| crystal | system | theory | remark | segregation energy from a substitutional site in bulk Mo (negative if bound) (most stable site) [eV] |
|---|---|---|---|---|
| Fe solute at the Σ5(210)[001] STGB in bcc Mo | A = 0.89 nm² per solute | RPBE | the same calculation in r2SCAN missed its lab check | -0.94 |